Simulation summary

reaction BC* → B* + C* on Al/Co-terminated CoAl(110) | rev-vdW-DF2 (remark: the saddle has no imaginary mode on a rigid slab) | B–C distance in the transition state, breaking bond 2.27 Å | ZPE(TS) − ZPE(reactant state) -0.03 eV